Compound  Symmetry  System  Method  Result
Tl₂Pb₂O₃  I2₁3  -  HSE06  theoretical E_g (direct) 2.84 eV
PtS  P4₂/mmc  -  Meep, on r2SCAN+rVV10 with the gap of HSE06  ER of the wire-grid polarizer (WGP) at 248 nm 35.7 dB; WGP transmittance at 248 nm 44 %
cubic langbeinite-type K₂Cd₂(SO₄)₃  -  -  HSE06  electronic dielectric constant 2.42; lowest optical phonon frequency ω_opt(Γ) -36 cm^-1; highest zone-centre phonon wavenumber with the longitudinal-optical (LO) correction 1247 cm^-1
YBiTe₃  Fddd  temperature: 600, bands: hse06, carriers: holes, doping: 19  strained cells' levels (r2SCAN, without spin-orbit coupling)  valence-band deformation potential 1.6 eV